When trigonal AlAs8Ga7 (P3m1, No. 156) is calculated with HSE06@PBE, the calculated band gap is 1.31 eV.